Simulation summary

An In atom (bonded to 5 O; 2.71 Å from the defect) at interstitial H (charge -1; as a hydroxyl; nearest metals Zn at 2.5 Å, In at 2.7 Å, In at 2.7 Å, Zn at 3.1 Å and In at 3.3 Å) in underdense amorphous InGaZnO₄ of density 5.24 g/cm³ was studied in r2SCAN (remark: not checked against measurements; a learned potential made the glass; it may ionize in a larger cell; metals trap two of the electrons, and in HSE06 such forms are almost never as stable as charge +1; includes a lasting rearrangement of the glass; without the cell's charged background, about 0.2 eV higher per unit of positive charge; with the core hole its sign may differ), where its initial-state In 1s binding-energy shift (relative to its element's mean in the defect-free film) equals -0.13 eV and its initial-state In 1s binding-energy shift (relative to the same atom without the defect) equals -0.51 eV.